* O₂Y (P4₂/mnm): r²SCAN 589 nm reflectivity 61.41 %, index of refraction n for 589 nm light 0.341, k at 589 nm 1.317, index of refraction n for 193 nm light 2.020, k at 193 nm 0.035
* Be₂S₇Zn₅ (R3m), +3% biaxial strain in the (0001) plane: HSE calculated bandgap energy 3.61 eV
* Co₃Pd₄Sn₂ (C2/m): r²SCAN magnetic moment per atom 0.63 μ_B/atom
* CoFe₂Ni₂Pt₃ (R3m): GGA-PBEsol cell volume per atom 12.7 Å^3/atom
* Sc4SnSbTe2 (P2/m): HSE heat of formation -1.14 eV per atom
* AlAsInSb (Pmc2₁), on the lattice of InAlPSb: PET-OMAD-S (machine-learned potential) Voigt–Reuss–Hill shear modulus 23.99 GPa, E_Hill 64.31 GPa, Poisson's ratio (Voigt–Reuss–Hill average) 0.341, vL (polycrystal) 4.348 km s⁻¹, polycrystalline transverse sound velocity 2.138 km s⁻¹, θD from elastic constants 238.9 K
* Mg₄Pt₂SrY (Amm2), +2% uniaxial strain along [100], other dimensions held: HSE calculated bandgap energy 0.00 eV
* Al₂CoIr (P4/mmm), +3% biaxial strain in the (001) plane: MS1 N(E) within ~0.2 eV of EF 0.242 states/eV per atom, mean Fermi velocity ⟨vF⟩ 5.573 10⁵ m/s, spin polarization near the Fermi level 26.84 %, maximum atom-resolved spin moment 0.656 μ_B, E(ε) − E(0) 27.59 meV per atom, half-trace of the in-plane stress tensor (compression negative) 11.30 GPa
* BeHg₃Se₂Te₂ (Cmm2): r²SCAN effective mass of electrons 0.05 m_0
* Br₂CaClK (Cmcm): TASK effective mass of electrons 0.93 m_0
* C24H12Cl4N4O2S8 (P-1): LDA N(E) within ~0.4 eV of EF 0.075 states/eV per atom
* As₃OTaY₂ (Immm): MVS N(E) within ~0.2 eV of EF 0.072 states/eV per atom
* Ni₉TiYZr (R3m), -2% biaxial strain in the (0001) plane: r²SCAN calculated bandgap energy 0.00 eV
* Cu₄Sn₂Sr (I4/mcm): HSE12s N(E) within ~0.4 eV of EF 0.242 states/eV per atom
* Al₂MnV (P4/mmm): PET-OMat-S (machine-learned potential) cell volume per atom 13.8 Å^3/atom
* C₈O₄Se₂ (Pca2₁): r2SCAN+D3(BJ) effective mass of electrons 2.72 m_0